BN (space group F-43m), W on B's site, charge +1, 2 unpaired electrons, no free-carrier scattering, 1e20 defects/cm³ | r2SCAN + T-matrix and Boltzmann transport (remark: this method missed its lab check on dopants that give free carriers; the defect's scattering is probably a little low; leaves out scattering by the defect's spin or reorientation) | avg. phonon-defect scattering rate (ΔIFC only, f = 3 THz): 0.51 ns⁻¹ | avg. phonon-defect scattering rate (ΔIFC only, f = 4 THz): 1.8 ns⁻¹ | avg. phonon-defect scattering rate (ΔIFC only, f = 6 THz): 14 ns⁻¹ | avg. phonon-defect scattering rate (ΔIFC only, f = 8 THz): 98 ns⁻¹ | avg. phonon-defect scattering rate (ΔIFC only, f = 12 THz): 220 ns⁻¹ | avg. phonon-defect scattering rate (ΔIFC only, f = 16 THz): 130 ns⁻¹
diamond (carbon), substitutional Be atom, q = -2, defect density 1×10²⁰ cm⁻³, without phonon-carrier scattering | HSE06 (partly with r2SCAN force constants) + T-matrix and Boltzmann transport (remark: the same calculation in r2SCAN missed its lab check on dopants that give free carriers; from a small supercell, whose images affect the defect strongly) | avg. phonon-defect scattering rate (ΔIFC only, f = 4 THz): 0.055 ns⁻¹ | avg. phonon-defect scattering rate (ΔIFC only, f = 6 THz): 0.28 ns⁻¹ | avg. phonon-defect scattering rate (ΔIFC only, f = 8 THz): 0.95 ns⁻¹ | avg. phonon-defect scattering rate (ΔIFC only, f = 12 THz): 6.7 ns⁻¹ | avg. phonon-defect scattering rate (ΔIFC only, f = 16 THz): 63 ns⁻¹ | avg. phonon-defect scattering rate (ΔIFC only, f = 24 THz): 75 ns⁻¹
bixbyite diindium trioxide (space group Ia-3), N-on-O substitution, 1 × 10²⁰ cm⁻³ neutral defects, each with 1 unpaired spin | r2SCAN + T-matrix and Boltzmann transport (remark: this method missed its lab check; leaves out scattering by the defect's spin or reorientation) | avg. phonon-defect scattering rate (ΔIFC only, f = 0.5 THz): 0.016 ns⁻¹ | avg. phonon-defect scattering rate (ΔIFC only, f = 1 THz): 0.26 ns⁻¹ | avg. phonon-defect scattering rate (ΔIFC only, f = 1.5 THz): 1.5 ns⁻¹ | avg. phonon-defect scattering rate (ΔIFC only, f = 2 THz): 5.3 ns⁻¹ | avg. phonon-defect scattering rate (ΔIFC only, f = 3 THz): 18 ns⁻¹ | avg. phonon-defect scattering rate (ΔIFC only, f = 4 THz): 18 ns⁻¹
gallium mononitride (GaN), interstitial O, q = -2, defect density 1×10²⁰ cm⁻³, without phonon-carrier scattering | PBEsol (partly with r2SCAN force constants) + T-matrix and Boltzmann transport (remark: the same calculation in r2SCAN missed its lab check on dopants that give free carriers; the defect's scattering is probably a little low) | avg. phonon-defect scattering rate (ΔIFC only, f = 1 THz): 0.29 ns⁻¹ | avg. phonon-defect scattering rate (ΔIFC only, f = 1.5 THz): 1.5 ns⁻¹ | avg. phonon-defect scattering rate (ΔIFC only, f = 2 THz): 5.5 ns⁻¹ | avg. phonon-defect scattering rate (ΔIFC only, f = 3 THz): 52 ns⁻¹ | avg. phonon-defect scattering rate (ΔIFC only, f = 4 THz): 83 ns⁻¹ | avg. phonon-defect scattering rate (ΔIFC only, f = 6 THz): 73 ns⁻¹
ZnInGaO4 (space group R3m), W on In's site, ordered model, charge +3, no free-carrier scattering, 1e20 defects/cm³ | r2SCAN + T-matrix and Boltzmann transport (remark: this method missed its lab check on dopants that give free carriers; the defect's scattering is probably a little low; the change in the bonds probably reaches beyond the atoms calculated; the real, disordered material conducts heat much less well) | avg. phonon-defect scattering rate (ΔIFC only, f = 0.5 THz): 0.13 ns⁻¹ | avg. phonon-defect scattering rate (ΔIFC only, f = 1 THz): 1.8 ns⁻¹ | avg. phonon-defect scattering rate (ΔIFC only, f = 1.5 THz): 22 ns⁻¹ | avg. phonon-defect scattering rate (ΔIFC only, f = 2 THz): 150 ns⁻¹ | avg. phonon-defect scattering rate (ΔIFC only, f = 3 THz): 98 ns⁻¹ | avg. phonon-defect scattering rate (ΔIFC only, f = 4 THz): 130 ns⁻¹
aluminium nitride (AlN), H-on-N substitution, 1×10²⁰ defects per cm³, -1 charge state, spin 1/2, H relaxed to an interstitial-like position next to its vacated site, excluding scattering by free carriers | HSE06 (partly with r2SCAN force constants) + T-matrix and Boltzmann transport (remark: the same calculation in r2SCAN missed its lab check on dopants that give free carriers; the defect's scattering is probably a little low; leaves out scattering by the defect's spin or reorientation; the change in the bonds probably reaches beyond the atoms calculated; from a small supercell, whose images affect the defect strongly; rough, as a distortion around the defect is nearly unstable) | avg. phonon-defect scattering rate (ΔIFC only, f = 2 THz): 14 ns⁻¹ | avg. phonon-defect scattering rate (ΔIFC only, f = 3 THz): 330 ns⁻¹ | avg. phonon-defect scattering rate (ΔIFC only, f = 4 THz): 210 ns⁻¹ | avg. phonon-defect scattering rate (ΔIFC only, f = 6 THz): 160 ns⁻¹ | avg. phonon-defect scattering rate (ΔIFC only, f = 8 THz): 110 ns⁻¹ | avg. phonon-defect scattering rate (ΔIFC only, f = 12 THz): 150 ns⁻¹
wurtzite beryllium monoxide, H-on-O substitution, q = +1, defect density 1×10²⁰ cm⁻³, without phonon-carrier scattering | r2SCAN + T-matrix and Boltzmann transport (remark: this method missed its lab check on dopants that give free carriers; the defect's scattering is probably a little low) | avg. phonon-defect scattering rate (ΔIFC only, f = 3 THz): 0.69 ns⁻¹ | avg. phonon-defect scattering rate (ΔIFC only, f = 4 THz): 3.8 ns⁻¹ | avg. phonon-defect scattering rate (ΔIFC only, f = 6 THz): 42 ns⁻¹ | avg. phonon-defect scattering rate (ΔIFC only, f = 8 THz): 50 ns⁻¹ | avg. phonon-defect scattering rate (ΔIFC only, f = 12 THz): 81 ns⁻¹ | avg. phonon-defect scattering rate (ΔIFC only, f = 16 THz): 78 ns⁻¹
diamond cubic Si (space group Fd-3m), interstitial Pt, neutral, 1e20 defects/cm³ | HSE06 (partly with r2SCAN force constants) + T-matrix and Boltzmann transport (remark: the same calculation in r2SCAN missed its lab check; from a small supercell, whose images affect the defect strongly; rough, as an atom is too loosely held to be harmonic) | avg. phonon-defect scattering rate (ΔIFC only, f = 1 THz): 0.031 ns⁻¹ | avg. phonon-defect scattering rate (ΔIFC only, f = 1.5 THz): 0.20 ns⁻¹ | avg. phonon-defect scattering rate (ΔIFC only, f = 2 THz): 2.1 ns⁻¹ | avg. phonon-defect scattering rate (ΔIFC only, f = 3 THz): 22 ns⁻¹ | avg. phonon-defect scattering rate (ΔIFC only, f = 4 THz): 90 ns⁻¹ | avg. phonon-defect scattering rate (ΔIFC only, f = 6 THz): 170 ns⁻¹